First-principles data

When Yb2BeSi3 [Fmmm] is calculated with r²SCAN, the electrons per atom (filled shells, Yb 5d) is 2.0, the band centre from the Fermi level (filled shells, Yb 5d) is -3.60 eV, the electrons per atom (filled shells, Yb 4f) is 13.7, the band centre from the Fermi level (filled shells, Yb 4f) is -0.35 eV, the electrons per atom (filled shells, Si 3p) is 2.8 and the band centre from the Fermi level (filled shells, Si 3p) is -3.57 eV.

When SrMgSbI [R-3m] is calculated with r2SCAN+rVV10, the distance to the next valence band is 0.00 eV.

When Ta2Nb5Cr [Pbam] is calculated with r²SCAN, the volume is 18 Å³/atom.

When PaCu4Ag [F-43m] is calculated with r2SCAN shifted to the HSE06 gap, the direct absorption at 589 nm is 63 per μm and the efficiency of an ideal solar cell 0.5 μm thick by direct absorption is 16.4 %.

When Ag3VS4 [P-43m] is calculated with r2SCAN+rVV10, the nearest neighbours (V–S) is 2.24 Å and the nearest neighbours (Ag–S) is 2.47 Å.

We ran r²SCAN on WNi4 [I4/m] (remark: metallic, and in good metals electrons carry most of the heat) and found that its electronic thermal conductivity by Wiedemann Franz at 300 K is 28 W/(m K), its bulk over shear modulus is 2.49, its longitudinal sound speed is 5.74 km/s, its transverse sound speed is 2.94 km/s, its mean sound speed is 3.29 km/s, its Debye temperature is 436 K and its minimum lattice thermal conductivity is 1.3 W/(m K).

When NaCu2AsSe4 [I-42m] is calculated with r2SCAN shifted to the HSE06 gap, the refractive index at 589 nm (across c) is 2.96 and the refractive index at 589 nm (along c) is 2.37.

When the 119Sn Mössbauer spectrum of CaPd3Sn2 [C2/m] is calculated with r²SCAN, the mean isomer shift against CaSnO3 or SnO2 is 1.78 mm/s.